DFT results

[hybrid DFT (HSE06)] LaNb₂Ru₃ [P4/mmm]: electronic density of states near the Fermi level (within about 0.4 eV) = 0.446 states/eV per atom, highest zone-center phonon frequency of the computed cell = 291.5 1/cm
[rev-vdW-DF2] SrSnS₂ [Pmc2₁]: enthalpy of formation = -1.48 eV per atom
[DFT-LDA] ordered ZrS₀.₅SeTe₀.₅ [Pm], +0.8% uniaxial strain along [001]: theoretical electronic band gap = 0.00 eV
[DFT (PBEsol)] Fe₂NiZnN [P4/mmm]: electronic density of states near the Fermi level (within about 0.4 eV) = 0.819 states/eV per atom, spin polarisation near the Fermi level = -25.71 %, largest local magnetic moment (spin contribution) = 1.703 Bohr magnetons
[DFT (r2SCAN)] CaLu₃ [P6̄m2]: cell volume per atom = 31.7 Å^3/atom
[DFT (r2SCAN)] Nb₂VW [Fm3̄m]: a-axis length = 6.393 Å, volumetric mass density = 10.69 g/cm3, average distance from each atom to its closest neighbor = 2.768 Å
[DFT (r2SCAN)] LuBiO₃ [R3̄], at 8 GPa: volume change = -7.361 %
[DFT-LDA] K2SnH6 [Fm-3m]: theoretical electronic band gap = 0.67 eV
[hybrid DFT (HSE06)] ordered Cd₀.₅Hg₀.₂₅Zn₀.₂₅S [Pmm2]: a-axis length = 4.071 Å, b lattice parameter = 8.172 Å, lattice constant c = 5.792 Å, volumetric mass density = 5.335 g/cm3, average distance from each atom to its closest neighbor = 2.453 Å
[DFT (r2SCAN)] Fr₂CsAuF₆ [Fm3̄m] (remark: without LO-TO splitting): highest phonon wavenumber at q = 0 (without LO–TO splitting) = 459 1/cm
[WC] Cu₂CdSiSe₂Te₂ [Fmm2] (remark: doubtful: it includes the strain energy of another functional's geometry): enthalpy of formation = -0.23 eV per atom
[hybrid DFT (HSE06)] Sc₃CoIn₂ [P4/mmm], -1.2% biaxial strain in the (110) plane: spin polarisation near the Fermi level = 6.79 %, largest local magnetic moment (spin contribution) = 1.798 Bohr magnetons, E_strain = 3.024 meV per atom, average in-plane stress (σxx + σyy)/2 (tensile > 0) = -2.007 GPa
[HSE12s] Nb₂V₃Al [R3̄m], +1.2% biaxial strain in the (11-20) plane: electronic density of states near the Fermi level (within about 0.2 eV) = 0.815 states/eV per atom, E_strain = 3.261 meV per atom, average in-plane stress (σxx + σyy)/2 (tensile > 0) = 2.630 GPa
[PBEsol+SOC] ordered RuSi₀.₅Ge₁.₅ [P3m1]: electronic density of states near the Fermi level (within about 0.2 eV) = 0.488 states/eV per atom
[DFT (PBEsol)] Ag₂ZnSe₄ [I4₁/a] (remark: without LO-TO splitting): highest phonon wavenumber at q = 0 (without LO–TO splitting) = 238 1/cm
[hybrid DFT (HSE06)] BaPtInSn2 [Imm2], +1.6% biaxial strain in the (001) plane: theoretical electronic band gap = 0.00 eV